Q: What does hybrid DFT (HSE06) give for K2LiInF6 [Fm-3m]?
A: The calculated band gap Eg is 7.87 eV.

Q: What does DFT (r2SCAN) give for tetragonal GaMnFe2 [P4/mmm, no. 123]?
A: The calculated band gap Eg is 0.00 eV.